First-principles data

compound & case & functional & remark & transition level above valence band of amorphous In3GaZn2O8 (+1/-1) [eV] \\
\hline
interstitial hydrogen near the interface between amorphous HfO₂ and the underlying amorphous In₃GaZn₂O₈ & depth of 6.3 Å in amorphous In₃GaZn₂O₈ from interface 1, 1 O neighbor(s) in charge state +1, 2 In neighbor(s) in charge state -1 & HISS & one site in one model; one charge is only metastable; the glass itself may hold the carrier; its depth differs with its charge; the same calculation in HSE06 missed its lab check & 3.76 \\